DFT results

* Tl$_3$SbO$_7$ in Cmcm: r2SCAN meta-GGA CIE 1976 lightness 52, redness (a*) -1, CIELAB b* 1, chroma (C*$_{ab}$) 2
* RbUSbO$_6$ in Imma: r2SCAN meta-GGA volume 17.2 Å^3/atom